Calculated properties

We ran r2SCAN+rVV10//rev-vdW-DF2 on the cyclo[CCHCHCHCH] surface species on platinum (111) (remark: the same calculation in rev-vdW-DF2 missed its lab check) and found that its formation energy (against CH4(g) and H2(g)) is 5.53 eV. We ran harmonic transition-state theory on rev-vdW-DF2 on CH$_2$C* dissociation into CH$_2$* and C* on the Al-terminated Ni$_2$Al$_3$(10$\bar{1}$1) surface (remark: this method missed its lab check on barriers) and found that its log10 of the forward rate constant in s⁻¹ (200 °C) is -4.5, its log10 of the forward rate constant in s⁻¹ (300 °C) is -1.4, its log10 of the forward rate constant in s⁻¹ (400 °C) is 0.8 and its log10 of the backward rate constant in s⁻¹ (300 °C, per site at unit coverages) is -4.9. We ran PBEsol on rescaled r2SCAN geometries on an added oxygen atom in amorphous Cu$_{50}$Ta$_{50}$ (in one cell, at the most stable site, with nearby atoms Ta 2.12, Ta 2.15, Ta 2.17, Ta 2.24, Ta 2.25, Ta 2.31 Å away, without zero-point energy) (remark: not checked against measurements; a learned potential made the glass) and found that its solution energy at the most stable site (per atom, from triplet O2 gas) is -4.07 eV. We ran HSE06 on r2SCAN geometries on the nearest metal to an H on metal at an O vacancy holding one H (charge -1; with two electrons trapped on metals) in amorphous In-Ga oxide (In:Ga = 3:1) (remark: such values missed their lab check, which had only other elements; a learned potential made the glass; most sites may ionize in a larger cell; some sites aren't minima in HSE06; most sites are probably less stable than at charge +1) and found that its size of the quadrupole coupling C_Q of ¹¹⁵In (mean over 7 sites where that is In) is 312 MHz, its size of the quadrupole coupling C_Q of ¹¹⁵In (lowest of 7 sites where that is In) is 80 MHz, its size of the quadrupole coupling C_Q of ¹¹⁵In (highest of 7 sites where that is In) is 627 MHz, its scatter (1σ) of the size of the quadrupole coupling C_Q of ¹¹⁵In (over 7 sites where that is In) is 175 MHz, its size of the quadrupole coupling C_Q of ¹¹⁵In (mean over the 3 sites where it's bonded to 4 O and 1 H) is 328 MHz and its size of the quadrupole coupling C_Q of ¹¹⁵In (mean over the 4 sites where it's bonded to 5 O and 1 H) is 299 MHz. We ran r2SCAN on substitutional Au paired with O in an interstitial position in diamond cubic elemental silicon (in its lowest form at each charge) and found that its lowest principal value of the elastic dipole (positive if it expands the crystal) (charge +1, Fermi level at the valence band top) is -0.5 eV, its middle principal value of the elastic dipole (positive if it expands the crystal) (charge +1, Fermi level at the valence band top) is 2.8 eV and its highest principal value of the elastic dipole (positive if it expands the crystal) (charge +1, Fermi level at the valence band top) is 22.2 eV. We ran r2SCAN+rVV10 on the reaction Al* + F* + CH4(g) → Al(CH3)* + HF(g) at a top Al atom (originally bonded to 3 F and 3 O) on fluorinated α-Al$_2$O$_3$ (0001) surface with an F coverage of 10.2 nm⁻² (in a rebuilt form of the surface, 1.37 nm² cell) (remark: not checked against measurements; a state may be metastable; the surface has many rebuilt forms, and lower ones may exist) and found that its reaction energy of the ligand's uptake is 2.05 eV. We ran r2SCAN with a full core hole on an O atom (of a hydroxyl; neighbours Zn at 2.06 Å (which has 4 O), In at 2.16 Å (5 O), In at 2.30 Å (6 O); H at 1.019 Å; 1.02 Å from the defect) at interstitial H (charge +1; as a hydroxyl; nearest metals Zn at 2.3 Å, Zn at 2.4 Å, In at 2.6 Å, In at 2.8 Å and In at 2.9 Å) in a-InZnO (In:Zn = 1:3) (1 eV broadening, energy scale calibrated to ZnO's measured peak) (remark: such values missed their lab check; a learned potential made the glass) and found that its onset of the O K-edge absorption (where the cross-section reaches 0.25 Mb) is 533.17 eV, its centroid of the O K-edge absorption (over 528 to 548 eV) is 539.32 eV, its peak energy of the O K-edge absorption (1st of 2 peaks) is 536.4 eV and its peak energy of the O K-edge absorption (2nd of 2 peaks) is 539.5 eV. When the V_O+H complex in a-InGaO with In:Ga = 1:2 (mean over 3 sites with 1 In + 3 Ga around the site) is calculated with HSE06 (remark: a learned potential made the glass; not checked against measurements; the RPA puts such levels lower in energy; some of its traps are shallow in r2SCAN, and may ionise in a larger cell; at some sites another trap is over 1 eV lower), the transition level below conduction band (+1/-1) is -0.69 eV and the transition level below conduction band (+1/-1, after any downhill hop at each charge) is -0.69 eV. When the band of the Al-O stretch of OH bonded to Al and In (2 modes per cell) at the reacting site before the step O-H* + O-AlMe2* → (O)2AlMe* + CH4 (earlier: AlMe3 monomer binds at O-H and loses Me as CH4) on amorphous InGaZnO$_4$ surface with 6.9 OH groups per nm² (1.2 nm² cell) is calculated with r2SCAN+rVV10 (remark: such values missed their lab check in r2SCAN+rVV10; one small patch, and a learned potential made the glass; noisy force constants), the harmonic wavenumber (intensity-weighted mean) is 522 cm-1 and the harmonic wavenumber with D in place of H is 486 cm-1. When the gas-phase ion-pair formation e⁻ + Cu(acac)(NMe3) → Cu(acac)⁻ + NMe3⁺ + e⁻ (acac: acetylacetonato) is calculated with r2SCAN-D4//ωB97X-D3(BJ) (remark: not checked against measurements), the thermochemical threshold energy at 0 K is 8.39 eV. We ran TASK on V_O–H complex near the a-SiO$_2$/a-InGaZnO$_4$ interface (3.1 Å into the amorphous InGaZnO4 from interface 2) (remark: one site in one model; the passivant doesn't stay bonded at the defect; an unsure charge correction; its depth differs with its charge; the same calculation in HSE06 missed its lab check) and found that its transition level above valence band of amorphous InGaZnO4 (+3/+1) is 1.35 eV. When wurtzite GaN with Li on 12.5% of the cation sites and Zr on 25% of the cation sites (stress-free, one quasi-random Ga30Zr12Li6N48 cell, uniform polarization reversal through the layered hexagonal structure) is calculated with PBEsol (remark: not checked against measurements), the switching barrier is 130.1 meV per formula unit, the energy of the reversed state relative to the start, with the dopants left in place is -2.0 meV per formula unit and the spontaneous polarization (half the charge switched along c) is 107.4 μC/cm². We ran TASK on r2SCAN+rVV10 geometries on the short-circuited Pt/o-Hf$_{0.5}$Zr$_{0.5}$O$_2$/Pt heterostructure (polar Pca2_1 phase, all layers (111)-oriented) (6 cation planes thick, ordered alloy, fcc Pt strained to fit the film, abrupt single-domain model, polarization counted from cubic fluorite, with 1/2 H added for each outermost cation at its top interface, at the top electrode) (remark: the same calculation in r2SCAN+rVV10 missed its lab check; an electrode reconstructed; includes any change in the interface's bonding) and found that its change in the electron barrier on polarization switching (pointing away from the electrode minus toward it) is -0.06 eV. We ran DD-RSH-CAM on Al-site Nb in ordered AlSb$_{0.5}$As$_{0.5}$ [P$\bar{4}$m2, No. 115] (an ordered alloy) and found that its highest stable charge is 1 e and its lowest stable charge is 0.00 e. When an N atom (in C10H24N3W; bonded to C and W, and to 2 Mo of the surface) of reacted W(NtBu)2(NMe2)2 (split into C10H24N3W (on Mo) and C2H6N (on Mo)) on bare Mo(110) (coverage 0.65 per nm²) is calculated with r2SCAN+rVV10 (remark: other products may be lower), the bond length N-C is 1.51 Å, the bond length N-W is 1.95 Å, the shortest bond length N-Mo (to the surface) is 2.22 Å, the longest bond length N-Mo (to the surface) is 2.34 Å and the height above the adsorbate-free surface's top heavy atom is 2.0 Å. We ran optB86b-vdW on r2SCAN geometries on Ga in an interstitial position in tantalum heminitride [P$\bar{3}$1m, No. 162] (remark: not checked against measurements; it pushes an atom of N off its site) and found that its solution energy (against bulk Ga) is 5.36 eV. We ran BEEF-vdW + harmonic transition-state theory on rescaled rev-vdW-DF2 geometries and vibrations on outward diffusion of F at the Ru/Si-terminated CsCl-type RuSi(110) surface (1.4 F atoms/nm², from its most stable site up to 2.15 Å deep to that on the surface) (remark: not checked against measurements; the shallow and deep sites lie at nearly one depth; a host atom moved far off its site; metastable, as a structure with a displaced host atom lies lower; rough, as the saddle is mainly a motion of other atoms; the saddle leads to a state with a displaced host atom) and found that its log10 of the rate constant in s⁻¹ (200 °C) is 12.5, its log10 of the rate constant in s⁻¹ (300 °C) is 12.5 and its log10 of the rate constant in s⁻¹ (400 °C) is 12.6. When Sn-site Zr in rutile tin(IV) oxide [P4$_2$/mnm, No. 136] (in its lowest form at each charge) is calculated with r2SCAN (remark: not checked against measurements), the relaxation volume (charge 0) is 2.7 Å³, the slope of the formation energy with tensile biaxial strain in the (001) plane (charge 0) is -36 meV/% and the slope of the formation energy with tensile strain under uniaxial stress along [100] (charge 0) is -7 meV/%. We ran r2SCAN on interstitial H next to interstitial H in zinc-blende AlAs [F-43m] (charge 0, nearly D2d symmetry, atom: the other of the defect's two H, with 1 H as neighbours) and found that its single-atom (Einstein) wavenumber (stiffest axis, with all other atoms held) is 2819 cm-1, its single-atom (Einstein) wavenumber (middle axis, with all other atoms held) is 658 cm-1 and its single-atom (Einstein) wavenumber (softest axis, with all other atoms held) is 314 cm-1. When an O atom (bonded to 4 In; 3.50 Å from the defect) at interstitial H (charge -1; as a hydroxyl; nearest metals In at 2.4 Å, In at 2.5 Å, Zn at 2.6 Å, In at 2.7 Å and In at 2.8 Å) in amorphous In-Zn oxide (In:Zn = 2:1) is calculated with LAK on r2SCAN geometries (remark: such values missed their lab check; a learned potential made the glass; it may ionize in a larger cell; metals trap two of the electrons, and in HSE06 such forms are almost never as stable as charge +1; includes a lasting rearrangement of the glass), the quadrupole coupling C_Q of ¹⁷O is 2.91 MHz. We ran r2SCAN on an O vacancy near the interface of SiO2 on 4H-SiC(1-100) (1.3 Å into the amorphous SiO2 from interface 1, at a site bonded to 2 Si, Fermi level at the VBM of 4H-SiC, against O2 molecules) (remark: one site in one model; its rebonding leaves an atom further out short of a bond; not converged with the cell's size; not checked against measurements) and found that its formation energy (charge +2) is 6.34 eV. We ran optB88-vdW//rev-vdW-DF2 on cyclo[CCCHCHCHCH] adsorbed on Si-terminated tetragonal WSi2(112) precovered with 14.5 Si per nm² (1.24 nm² cell) (remark: the same calculation in rev-vdW-DF2 missed its lab check on clean surfaces; the surface itself rearranges; an adsorbed state may be short-lived; the search may have missed a lower arrangement of the layer) and found that its formation energy (against CH4(g) and H2(g)) is 5.10 eV and its change in adsorption energy from the clean surface (positive if weaker) is -1.16 eV. We ran r2SCAN+rVV10 on one B atom on suspended 1H-WSe$_2$ monolayer with a closest-spaced top–bottom pair of Se vacancies (at the transition state for passing through) (remark: bonds of the sheet break open) and found that its distance from the sheet's mid-plane is 0.00 Å, its Bader charge of B is -0.72 e, its magnetic moment in the PAW sphere of B is 0.04 μB, its shortest distance from the guest B to the sheet's W is 2.00 Å, its largest displacement of an atom of the sheet is 0.45 Å and its deformation energy of the sheet is 2.19 eV. When a Zn atom (in C2H5Zn; bonded to C, and to 3 S of the surface) of the adsorbed product of the step S-H* + ZnEt2 → S-ZnEt* + C2H6 on sphalerite-type ZnS(110) with one H$_2$S for each top-layer Zn, one third of them dissociated into SH and H (coverage 0.82 per nm²) is calculated with r2SCAN+rVV10 (remark: the surface is metastable, as it has a lower form; the product may have lower forms), the bond length Zn-C is 1.97 Å, the shortest bond length Zn-S (to the surface) is 2.39 Å, the longest bond length Zn-S (to the surface) is 2.48 Å and the height above the adsorbate-free surface's top heavy atom is 0.1 Å. We ran rev-vdW-DF2 on Al(N(CH3)2)Cp adsorbed on Al/Ru-terminated RuAl(110) (remark: an adsorbate's ring lies on the surface, and has nearly left its metal; some starts fell apart, so it may be short-lived) and found that its net Bader charge on the adsorbate is 0.03 e, its work function change on adsorption (one adsorbate per 1.01 nm²) is -1.00 eV and its highest harmonic wavenumber of the adsorbate is 3087 cm-1. When Hf-site W in ordered Hf$_{0.5}$Zr$_{0.5}$O$_2$ [Pc, No. 7] (polar orthorhombic phase, Hf and Zr in alternate (001) planes, charge 0, spin 1, about C1 symmetry, nucleus: O with 1 Hf at 2.05 Å, 1 W at 2.12 Å and 1 Zr at 2.13 Å, 2.12 Å from the atom with the most spin) is calculated with DD-PBE0 on HSE06 geometries, the isotropic ¹⁷O hyperfine coupling a is 0.52 MHz, the axial ¹⁷O hyperfine coupling b (A∥ = a + 2b) is 1.81 MHz, the quadrupole coupling eQVzz/h of ¹⁷O is 2.41 MHz and the net spin on the atom (in its Voronoi cell) is 0.058 electrons. We ran G0W0@ωB97X-D3(BJ)//ωB97X-D3(BJ) on gaseous Ge(NH2)(dmamp) (name: amido(1-dimethylamino-2-methyl-2-propoxo)germanium) and found that its binding energy of occupied level 1 (counted from the highest, with levels of like energy grouped) is 7.8 eV, its binding energy of occupied level 2 (counted from the highest, with levels of like energy grouped) is 9.2 eV, its binding energy of occupied level 3 (counted from the highest, with levels of like energy grouped) is 9.6 eV, its binding energy of occupied level 4 (counted from the highest, with levels of like energy grouped) is 10.1 eV, its binding energy of occupied level 5 (counted from the highest, with levels of like energy grouped) is 10.9 eV and its binding energy of occupied level 6 (counted from the highest, with levels of like energy grouped) is 12.3 eV. When layered hexagonal (held flat) GaN with Ca on 16.7% of the cation sites and Zr on 16.7% of the cation sites (clamped to the wurtzite phase's (0001) plane at 0% biaxial strain, one quasi-random Ga32Ca8Zr8N48 cell) is calculated with PBEsol (remark: not checked against measurements), the lattice constant a is 3.356 Å and the lattice constant c is 5.009 Å. We ran r2SCAN+rVV10//rev-vdW-DF2 on N$_2$O* → NO* + N* on Ru(0001) precovered with 0.6 cymene nm⁻² (1.59 nm² cell, cymene: p-cymene) (remark: the same calculation in rev-vdW-DF2 missed its lab check on clean surfaces' barriers) and found that its activation barrier from the adsorbed reactant is 0.11 eV and its reverse activation barrier from the separately adsorbed products is 2.43 eV. We ran r2SCAN on HSE06 geometries on Ag on Zr's site in monoclinic ZrO2 [P21/c] (charge +2, spin 1/2, about C1 symmetry, nucleus: O with 1 Ag at 2.02 Å and 2 Zr at 2.18 to 2.26 Å, 2.63 Å from the atom with the most spin) (remark: a lower, rearranged state exists; in a test radical the isotropic part was over 25% off the all-electron value) and found that its isotropic ¹⁷O hyperfine coupling a is -10.3 MHz and its axial ¹⁷O hyperfine coupling b (A∥ = a + 2b) is -9.97 MHz. When zb-GaN:Zn,Ge with Zn on 4.17% and Ge on 4.17% of cation sites (stress-free, one quasi-random Ga44Zn2Ge2N48 cell) is calculated with r2SCAN+rVV10 (remark: not checked against measurements), the lattice constant a is 4.491 Å. We ran PBEsol ΔSCF on r2SCAN+rVV10 geometries on a C atom (bonded to O and Co, and to 3 Ir of the surface) of intact adsorbed Co(CO)3(NO) on Ir(111)-(2×2)-O (θ = 1/4, fcc sites) (coverage 0.98 per nm²) (remark: not checked against measurements; partly dissociated, with a bond stretched by over 18%; at best metastable, as a reacted form is lower) and found that its core-level C 1s binding-energy shift (relative to C bonded to O and Co in gaseous Co(CO)3(NO), after adding the adsorbate-free surface's work function) is -2.70 eV.